DFT results

GGA-PBEsol gives cubic Co12NbTa3 in Im-3m a heat of formation of -0.26 eV per atom.
LDA predicts that monoclinic TiZr2S4Se2 in Cm (remark: doubtful: it includes the strain energy of another functional's geometry) has a heat of formation of -1.45 eV per atom.